AgRhCsAs in P4/nmm, no. 129 was studied in r²SCAN, where its formation enthalpy equals -0.4 eV atom⁻¹. pyrargyrite (Ag3SbS3) (gap: HSE06, wavelength: 589, thickness: 500) was studied in an independent-particle absorption spectrum (r2SCAN+rVV10, shifted to HSE06's gap), where its calculated absorption onset relative to the band gap equals 0.94 eV, its polarization anisotropy of the absorption onset equals 0.22 eV, its absorption coefficient at 589 nm equals 0.00 per μm, its photovoltaic efficiency limit for an absorber thickness of 500 nm equals 9.2 %, its n at 589 nm equals 3.27 and its birefringence Δn at 589 nm equals 0.213. Experimentally, it has a refractive index of 3.1 (pyrargyrite, at 589 nm) and a size of the birefringence of 0.2 (pyrargyrite, single crystal, at 589 nm).